First-principles data

hydroxylated wz-ZnO(10-10) surface bearing 3.0 terminal and 3.0 bridging OH plus 3.0 H2O per nm², reaction O-H* + InMe3 → O-InMe2* + CH4 (first ligand exchange), slab model with a 1.34 nm² lateral cell by RPBE//r²SCAN+rVV10 (remark: r2SCAN+rVV10 missed its lab check on barriers) → apparent activation energy (TS relative to the separated reactants) 0.66 eV, reverse activation barrier measured from the adsorbed final state 1.83 eV
the first transition state in the aqueous cleavage of the Si-N bond of Si(NHSiH3)2(NH2)-NH2 (a cluster model of silicon nitride) by H3PO4 with H3O⁺, 3 further explicit waters, etchant at 1 mol/L, its parts already together, associative path; at this point: Si-O forms by B3LYP-D4/C-PCM → Si–N distance to the leaving group 1.839 Å, magnitude of the unstable-mode frequency 47 cm-1, interatomic distance r(Si-O) for the developing bond 2.710 Å, ∠(forming bond, bond to LG) 164 deg
twin boundary on the (44-81) plane of WC-type TaN by DFT-r2SCAN (remark: a lower structure may exist) → d_min(N-N) 2.48 Å, minimum N-Ta distance 1.95 Å, d_min(Ta-Ta) 2.71 Å
CH2C(CH2)NH2 on Al/Cu-terminated η2-CuAl(001) (axis setting b < c < a) by RPBE//rev-vdW-DF2 (remark: the same calculation in rev-vdW-DF2 missed its lab check) → formation energy w.r.t. CH4(g) + NH3(g) + H2(g) 2.98 eV
interstitial Ga near the interface of amorphous HfO2 on amorphous In3GaZn2O8, 3.5 Å into the amorphous HfO2 from interface 1, bonded to 5 O at charge +3, bonded to 1 Hf + 3 O at charge +1 by DFT-HSE06 (remark: one site in one model; shallow levels aren't counted) → equilibrium charge state over the entire bandgap of amorphous In3GaZn2O8 3 e
the gas-phase dissociative electron attachment e⁻ + SnF(hmds) → Sn(hmds)⁻ + F, hmds: bis(trimethylsilyl)amido by r²SCAN-D4//ωB97X-D3(BJ) (remark: not checked against measurements) → minimum energy thermochemically required for the reaction at 0 K 4.06 eV
a shorted capacitor of polar (Pca21) Hf0.5Zr0.5O2 (111) between Rh(111) electrodes, 6 cation planes thick, ordered alloy, fcc Rh strained to fit the film, abrupt single-domain model, polarization counted from cubic fluorite, with 1/2 O added and 1/2 H added for each outermost cation at its top interface by LDA on r²SCAN+rVV10 geometries (remark: not checked against measurements) → difference in average electron barrier height of the two interfaces (polarization up minus down) 0.08 eV, energy difference between the two polarisation directions (upward minus downward) -0.34 J m-2
m-HfO2, vacancy-Al pair (V_O–Al_Hf), O site type: 3 × Hf at mean 2.08 Å, spin polarization 0 μB at q = +1 and 1 μB at q = 0 by DFT-HSE06 → (+/0) thermodynamic transition level above the valence band edge 4.29 eV, (+/0) thermodynamic transition level below the conduction band edge 1.43 eV
silicon-rich hydrogenated amorphous silicon nitride (SiN:H) with 13% H (modelled as Si52N56H16), one HF molecule, at one cell's lowest site, centred 2.32 Å from the nearest atom of the undisturbed glass, closest contact H to N 1.67 Å, at rest by r²SCAN+rVV10 (remark: the glass is a bond-switching model; for the intact gas, which may also react with the glass) → overall charge on the molecule by Bader partitioning -0.10 e, bond length of the molecule 0.983 Å, displacement of the most displaced atom of the amorphous host 0.11 Å, E_strain (glass) 0.08 eV
SiH3N(CH3)2* → SiH2N(CH3)2* + H* on I-precovered, Si-terminated NbSi2(10-12) (5.2 I/nm²), slab area 1.53 × 10⁻¹⁴ cm² per cell by r²SCAN+rVV10//rev-vdW-DF2 (remark: the same calculation in rev-vdW-DF2 missed its lab check on clean surfaces' barriers; the surface itself rearranges; the layer rearranges into a higher form than its reference, and a lower one may exist; any barrier to entering the layer is left out; no saddle, as the path falls straight to the products) → highest energy on the proposed pathway, relative to the vapor-phase reactant -0.62 eV
an O vacancy with added N near the interface of amorphous HfO2 on amorphous SiO2, 0.8 Å into the amorphous SiO2 from interface 1 by DFT-HSE06 (remark: one site in one model; shallow levels aren't counted) → thermodynamically stable charge state with EF at the valence band maximum of amorphous HfO2 1 e, equilibrium defect charge in the n-type limit, EF = EC of amorphous HfO2 -1 e
Si(111) slab with every first-layer Si singly terminated by F, C atom (bonded to H, N and C; one of 2 alike) of intact adsorbed pyridine, adsorbed at an areal density of 0.87/nm² by r²SCAN ΔSCF on r²SCAN+rVV10 geometries (remark: not checked against measurements; an idealized termination; less sure, as electrons probably drifted into a level that the hole pulls down) → C 1s CLS vs. C bound to H, N and another C in gas-phase C5H5N 1.11 eV, final-state (screening) part of the C 1s shift (relative to C bonded to H, N and C in gaseous pyridine) -1.92 eV
sapphire (Al2O3), La-Ga pair (La_Al–Ga_Al), charge +1, spin 1/2, about C1 symmetry, nucleus: La with 10 O at 2.14 to 3.04 Å, part of the defect, 4.16 Å from the atom with the most spin by PBEsol on HSE06 geometries (remark: the isotropic part lacks core polarization) → isotropic hyperfine constant a_iso of ¹³⁹La -13.4 MHz, ¹³⁹La dipolar hyperfine term A_dip (A∥ = A_iso + 2A_dip) 61.0 MHz
HfO2(-111) (monoclinic, fluorinated surface, 18.3 F/nm²), reaction Hf* + 4 F* + 2 Si(CH3)3(OCH3)(g) → Hf vacancy + HfF2(OCH3)2(g) + 2 SiF(CH3)3(g) at a top Hf atom (originally bonded to 6 F; already out on the surface, 6.3 Å from its lattice site), on a reconstructed surface, cell area 1.31 nm² by RPBE//r²SCAN+rVV10 (remark: r2SCAN+rVV10 missed its lab check on which materials etch; the surface has many rebuilt forms, and lower ones may exist; the surface is metastable, as it has a lower form) → overall energy of reaction per atom etched 0.59 eV
O vacancy near the interface of SiO2 deposited on the polar faces of Al0.25Ga0.75N, 4.7 Å into amorphous SiO2 from interface 2 (N face, (000-1), of Al0.25Ga0.75N), site bonded to 2 Si by DFT-HSE06 (remark: one site in one model; a metastable level; its rebonding leaves an atom further out short of a bond; this method missed its lab check) → vertical transition level relative to the valence band maximum of Al0.25Ga0.75N, q = +1 → +2 0.32 eV, Franck-Condon relaxation energy in charge state +2 after the vertical transition from +1 1.97 eV, offset ΔQ of the potential energy minima in the configuration coordinate diagram, +2/+1 4.5 amu^½ Å
IrSi (iridium silicide) (Pnma), free-standing (101) nanofilm (thickness 0.83 nm), 12 atomic layers thick, Ir surface and Si subsurface layers on each side, 0.21 Å apart before relaxation by RPBE on rescaled r²SCAN geometries (remark: functionals differ widely on its moments) → g(EF), electronic density of states per atom at the Fermi level 0.529 states/(eV atom)
reaction chd* → cyclo[CH2CHCHCHCHCH]* + H* on Ru(0001) precovered with 1.9 chd per nm², 1.59 nm² cell, chd: 1,3-cyclohexadiene by rev-vdW-DF2 → C-H bond length in the transition state (breaking bond) 1.36 Å, imaginary frequency of the transition state (magnitude, rigid slab) 463 cm-1, total net Bader charge of the adsorbed species in the TS geometry -0.46 e, ZPVE correction to the forward barrier height -0.12 eV
clean GaAs(001)-β2(2×4), reaction 2 Sb (top layer) → Sb2(g) + a dimer vacancy (desorption of a group V dimer) at the two atoms of one dimer (bare Sb and bare Sb), the dimer is a top one, 2.55 nm² cell by RPBE//r²SCAN+rVV10 (remark: not checked against measurements) → E_rxn to fully separated products 2.63 eV
w-AlN, Ca-C pair (Ca_Al–C_N), charge -1, spin 1/2, about C3v symmetry, nucleus: Al with 4 N at 1.90 to 1.93 Å, 2.67 Å from the atom with the most spin by PBEsol on HSE06 geometries → ²⁷Al quadrupolar coupling constant 3.86 MHz, atomic spin population (Voronoi partitioning) 0.013 electrons
N3≡Ga• dangling bond near the HfO2/GaN(0001) interface, 0.7 Å into the GaN from interface 1, the Ga face, (0001), of GaN against HfO2, total charge 0, reaction: Ga• + H2 → Ga-H + H by DFT-HSE06 (remark: one path at one site in one model; not checked against measurements) → reaction energy for infinitely separated reactants and products 1.05 eV
fifth intermediate in the aqueous cleavage of the Si-N bond of Si(OSiH3)(NH2)2-NHSiH3 (a cluster model of silicon oxynitride) by water (helped by NH3), 3 further explicit waters, etchant at 1 mol/L, associative path; at this point: adduct by B3LYP-D4/C-PCM → Si–N distance to the leaving group 2.011 Å
NH2 on clean InAs(110), adsorbed as the whole molecule, 0.64 per square nanometre by r²SCAN+rVV10 → shortest adsorbate–surface N–In distance 2.28 Å, maximum adsorption-induced N–H bond length change -0.007 Å
diffusion of the pair of substitutional Ni and a vacancy on Si sites along the (131) twin boundary in C54 TiSi2, with a the shortest axis and c the longest by DFT-PBEsol (remark: not checked against measurements) → segregation energy referenced to the identical defect in bulk TiSi2 (negative values favor segregation) -2.02 eV
the reaction CHCH(CH)O* → CHCHO* + CH* on Rh(100) by RPBE//rev-vdW-DF2 (remark: not checked against measurements) → surface reaction energy ΔE, each adsorbate in its own cell -1.53 eV